{"formula": "alpha-Ge", "xc": "Tersoff (force field)", "empirical Vickers hardness estimate [GPa]": 8.746, "longitudinal sound velocity v_l (polycrystalline) [km s⁻¹]": 5.359, "S-wave velocity of the polycrystalline material [km s⁻¹]": 3.296, "θ_D from elastic constants [K]": 382.9, "observed": "Vickers hardness = 780 kgf/mm² (diamond), longitudinal speed of sound = 5.32 km/s, transverse speed of sound = 3.18 km/s (298 K, quasi-isotropic), Debye temperature = 360 K (diamond, mean value)"}
{"formula": "SnGe", "sg": "F-43m", "xc": "GFN1-xTB (tight binding)", "empirical Vickers hardness estimate [GPa]": 3.464, "longitudinal sound velocity v_l (polycrystalline) [km s⁻¹]": 4.126, "S-wave velocity of the polycrystalline material [km s⁻¹]": 2.021, "θ_D from elastic constants [K]": 221.8}
{"formula": "B4As3N", "sg": "P-43m", "xc": "MACE-MPA-0 (machine-learned potential)", "empirical Vickers hardness estimate [GPa]": 13.09, "longitudinal sound velocity v_l (polycrystalline) [km s⁻¹]": 7.587, "S-wave velocity of the polycrystalline material [km s⁻¹]": 4.227, "θ_D from elastic constants [K]": 611.0}
{"formula": "Ge5C3", "sg": "P-43m", "xc": "GFN1-xTB (tight binding)", "empirical Vickers hardness estimate [GPa]": 10.29, "longitudinal sound velocity v_l (polycrystalline) [km s⁻¹]": 6.250, "S-wave velocity of the polycrystalline material [km s⁻¹]": 3.548, "θ_D from elastic constants [K]": 472.9}
{"formula": "Al2Ga2PAs3", "sg": "F-43m", "xc": "PET-OMAD-S (machine-learned potential)", "empirical Vickers hardness estimate [GPa]": 5.670, "longitudinal sound velocity v_l (polycrystalline) [km s⁻¹]": 5.309, "S-wave velocity of the polycrystalline material [km s⁻¹]": 2.987, "θ_D from elastic constants [K]": 352.3}
{"formula": "ordered GaAs0.75Sb0.25", "sg": "P-43m", "xc": "GGA-PBEsol", "empirical Vickers hardness estimate [GPa]": 5.692, "longitudinal sound velocity v_l (polycrystalline) [km s⁻¹]": 4.592, "S-wave velocity of the polycrystalline material [km s⁻¹]": 2.647, "θ_D from elastic constants [K]": 302.8}
{"formula": "ordered Ge0.5Sn2.5N4", "sg": "F-43m", "xc": "PET-OMAD-S (machine-learned potential)", "empirical Vickers hardness estimate [GPa]": 16.33, "longitudinal sound velocity v_l (polycrystalline) [km s⁻¹]": 6.665, "S-wave velocity of the polycrystalline material [km s⁻¹]": 3.848, "θ_D from elastic constants [K]": 546.0}